compound, space group, case, method, remark, result
PbCa2Br6, -, "Se_Br (next to 1 Ca and 2 Pb) in a sheet, 1 in 18", DFT (PBEsol), -, work function 6.4 eV
PbLi2Na2Sb2, -, "(10-11)-oriented film, about 8 Å thick (on the ordered crystal's own axes), with In for the outermost Li", DFT (PBEsol), -, theoretical band gap 0.5 eV
rhombohedral W2V6TiTa3, R3m, -, HSE12s, -, theoretical band gap 0.0 eV
trigonal Sc5Sb3S, P-31m, "Cl_S, 1 in 6", DFT (PBEsol), -, substitution energy 0.8 eV
rhombohedral ordered Cd0.8Zn0.2Se, R3m, -, PET-OMat-S (machine-learned potential), -, lowest optical phonon at the zone centre (negative if imaginary) 25.76 cm⁻¹
rhombohedral TlAsTe2, R3m, -, r2SCAN meta-GGA, -, electron effective mass 0.19 electron masses
hexagonal GaPtSc, P-6m2, "Mg_Sc, 1 in 12", MACE-MPA-0 (machine-learned potential), -, substitution energy 1.0 eV
orthorhombic Na2CsH3(100) surface, Immm, 8.2 Å film, r2SCAN meta-GGA, -, surface energy 0.3 J/m²
trigonal ordered In0.5Ga0.5Te, P-3m1, "atomically thin sheet, 1 layer", optB88-vdW, doubtful: it includes the strain energy of another functional's geometry, formation energy -0.3 eV per atom
monoclinic ordered Sn0.6Ge0.4Se2, C2/m, -, rVV10, without LO-TO splitting, highest zone-center phonon 234 cm⁻¹
Ag3SeF2, Immm, "(010) surface, 7.7 Å film", HSE06 hybrid DFT, doubtful, work function 5.3 eV
Zr4FeAg, P4/mcc, "(110) surface, 9.2 Å film", r2SCAN meta-GGA, -, theoretical band gap 0.0 eV
monoclinic Al5Ni2Ti4, P2/m, -, HSEsol, -, density of states within about 0.4 eV of the Fermi level 0.422 states/eV per atom
monoclinic Ni2PtRh5, Cm, -, HSE06 hybrid DFT, -, theoretical band gap 0.0 eV
GaTi2N, -, "(11-20)-oriented film, about 9 Å thick (on the ordered crystal's own axes), with Zr for the outermost Ti", DFT (PBEsol), -, work function 3.2 eV
orthorhombic In2NaI3, Immm, -, TM, doubtful: it includes the strain energy of another functional's geometry, formation energy -0.8 eV per atom